We ran HISS on defect complex of Sn_Ga and H near the interface of amorphous Al2O3 on amorphous InGaZnO4 (z = 6.9 Å into amorphous InGaZnO4, with z = 0 at interface 1) (remark: one site in one model; shallow levels aren't counted; includes a wider rearrangement of the stack) and found that its most stable charge state over the full EF range of the a-InGaZnO4 bandgap is 2 e.